DFT results

compound, space group, functional, volume [Å³ per atom]
Ge1 Hf1 Pt1, "Pnma, No. 62", hybrid DFT (HSE06), 16.8
Ca1 Cu2 Ge1 Se4, "I-42m, No. 121", DFT (r2SCAN), 24.0
Al5P2AsSb2, Imm2, DFT (r2SCAN), 24.3
Ag4 Au1 Cu1 N2 Te8, "P-4, No. 81", hybrid DFT (HSE06), 26.2
Ca1 Mo2 O10 Pb3, "Pmm2, No. 25", rev-vdW-DF2, 18.1
Bi4 In5 Sn2, "P2/m, No. 10", DFT (PBEsol), 27.9
Ge4 Mo1 Ti1, "F222, No. 22", DFT (PBEsol), 15.2
Al2 As3 B2 In4 Sb5, "Imm2, No. 44", MACE-MPA-0 (machine-learned potential), 27.4